| Compound | Space group | Case | Functional | Remark | Result |
|---|---|---|---|---|---|
| AlP | No. 216 | germanium replacing aluminum at the intrinsic stacking fault on the (111) plane, in the q = +1 charge state | PBEsol on rescaled r2SCAN geometries (VASP) | not checked against measurements; uncertain by about 0.005 eV from the potential step across the fault | dopant segregation energy at the site closest to the fault plane, taken from the side of the polar fault with the lower dopant energy, negative values meaning segregation is favored 0.055 eV; minimum segregation energy over sites near the planar fault, for the side of the polar fault on which the defect has the lower energy, negative if bound to the fault 0.020 eV |
| Ru | P63/mmc | Re on Ru's site at the top of the slip by 1/3[-12-10] on (10-10) | PBEsol on r2SCAN geometries | not checked against measurements; the reference site may not be converged | E_seg at the site nearest the fault plane, negative for binding -0.023 eV; ΔE_seg (most favorable site near the fault, negative = segregation favored) -0.068 eV |
| Cu | No. 225 | F_i at the (111) ESF | RPBE on r2SCAN geometries | not checked against measurements | minimum segregation energy over the fault sites (E_seg < 0 when bound) -0.113 eV |
| GaN | No. 186 | O substituting for N at the I1 intrinsic stacking fault on (0001), in the q = +1 charge state | PBEsol on r2SCAN geometries | not checked against measurements | dopant segregation energy at the site closest to the fault plane, taken from the side of the polar fault with the lower dopant energy, negative values meaning segregation is favored 0.079 eV; minimum segregation energy over sites near the planar fault, for the side of the polar fault on which the defect has the lower energy, negative if bound to the fault 0.002 eV |
| MoSi2 | No. 139 | substitutional Sb on the Si site at a stacking fault on the (110) plane, rigid-body shift (1/4)[1-11] | RPBE on r2SCAN geometries | not checked against measurements | E_seg at the site nearest the fault plane, negative for binding 0.315 eV; ΔE_seg (most favorable site near the fault, negative = segregation favored) 0.033 eV |
| SiC | No. 186 | one S atom replacing one Si atom at the (0001)-plane stacking fault SF(4,1), 4H stacking, Zhdanov indices ordered towards the Si face, total charge 0 e | PBEsol on rescaled r2SCAN geometries (VASP) | not checked against measurements; a lower structure may be missing | stacking-fault segregation energy (site closest to the fault plane, bulk k-site reference, negative if favorable) -0.126 eV |
| Ge-substituted ScSi(010) (Sc-terminated, one Sc → Ge, site depth 2.6 Å) | - | axes c < a < b | RPBE on rescaled rev-vdW-DF2 geometries | the same calculation in rev-vdW-DF2 missed its lab check on pure metals; run without spin, though it may be magnetic; reference state: run without spin, though it may be magnetic | energy of segregation from the corresponding site 4.8 Å deep to this site (negative if favorable) -0.22 eV |
| Ta | No. 229 | Hf_Ta at the unstable stacking fault along the 1/2[1-11] slip path on (110) | RPBE on r2SCAN geometries | not checked against measurements | E_seg at the site nearest the fault plane, negative for binding -0.196 eV |
| Rh | No. 225 | substitutional La solute on the Rh site at a coherent (111) twin boundary | r2SCAN | not checked against measurements | E_seg at the site nearest the fault plane, negative for binding -0.047 eV; ΔE_seg (most favorable site near the fault, negative = segregation favored) -0.155 eV |
| Au | No. 225 | selenium replacing gold at the intrinsic stacking fault on the (111) plane | PBEsol on r2SCAN geometries | not checked against measurements; a lower structure may be missing | E_seg at the site nearest the fault plane, negative for binding -0.092 eV |
| Mo | No. 229 | In_Mo at the unstable stacking fault along the 1/2[11-1] slip path on (112) | r2SCAN | not checked against measurements | E_seg at the site nearest the fault plane, negative for binding -0.780 eV |
| Al | No. 225 | rhodium replacing aluminum at the intrinsic stacking fault on the (111) plane | PBEsol on rescaled r2SCAN geometries (VASP) | not checked against measurements; the reference site may not be converged | E_seg at the site nearest the fault plane, negative for binding 0.094 eV; ΔE_seg (most favorable site near the fault, negative = segregation favored) -0.070 eV |
| GaSb | No. 216 | Sc substituting for Ga at the (110) antiphase boundary, in the q = 0 charge state | r2SCAN (VASP) | not checked against measurements | E_seg at the site nearest the fault plane, negative for binding 0.542 eV; ΔE_seg (most favorable site near the fault, negative = segregation favored) -0.035 eV |
| InSb | No. 216 | H interstitial at the (111) intrinsic stacking fault, in the q = +1 charge state | r2SCAN | not checked against measurements | minimum segregation energy over sites in the planar fault, for the side of the polar fault on which the defect has the lower energy, negative if bound to the fault -0.036 eV |
| substitutional Ti at a top-layer Si site of Co/Si-terminated CoSi(100) | - | - | BEEF-vdW on rescaled rev-vdW-DF2 geometries | the same calculation in rev-vdW-DF2 missed its lab check on pure metals | energy of segregation from the corresponding site 4.4 Å deep to this site (negative if favorable) -0.01 eV |
| RuAl | Pm-3m | Hf on Ru's site at the antiphase boundary on (110), with a shift of 1/2[1-11], after sliding sideways from the ideal structure | r2SCAN | not checked against measurements | E_seg at the site nearest the fault plane, negative for binding 0.120 eV; ΔE_seg (most favorable site near the fault, negative = segregation favored) -0.028 eV |